DFT results

compound  space group  method  remark  B/G  speed of longitudinal sound waves [km s⁻¹]  v_t [km s⁻¹]  average sound velocity [km s⁻¹]  Debye temp. [K]  amorphous limit of the lattice thermal conductivity [W m-1 K-1]
CaZn2Al  Cmcm  r2SCAN  metallic, and in good metals electrons carry most of the heat  1.51  5.18  3.07  3.40  377  0.87
Y4Rh7Ge6  Im-3m  r2SCAN  metallic, and in good metals electrons carry most of the heat  1.72  5.45  3.12  3.46  400  0.98
Zr6CuAs2  P-62m  r2SCAN  metallic, and in good metals electrons carry most of the heat  1.78  5.59  3.17  3.52  388  0.91
BaBiSb  P2_1/m  r2SCAN+rVV10  metallic, and in good metals electrons carry most of the heat  1.76  2.82  1.60  1.78  160  0.31